Simulation summary

When a neutral Ru monovacancy (next to 6 Hf and 2 Nb) in Hf₅NbRu₆ (space group Immm) (relative to the pure elements, supercell of 24 atoms) is calculated with LDA (remark: doubtful: it includes the strain energy of another functional's geometry), the formation energy is 2.04 eV.
When a neutral Y monovacancy in SrYPt₂P₂ (space group P3̄m1) (relative to the pure elements, supercell of 24 atoms) is calculated with r2SCAN+SOC (remark: doubtful: it includes the strain energy of another functional's geometry), the formation energy is 5.40 eV.
When a neutral Al monovacancy (site 4 of 4) in In₂Al₄PSb₅ (space group P1) (relative to the pure elements, supercell of 24 atoms) is calculated with GGA-PBEsol (remark: doubtful), the formation energy is 2.79 eV.
When a neutral Cs monovacancy in Cs₂NiCl₅ (space group I4mm) (relative to the pure elements, supercell of 32 atoms) is calculated with GGA-PBEsol, the formation energy is 4.84 eV.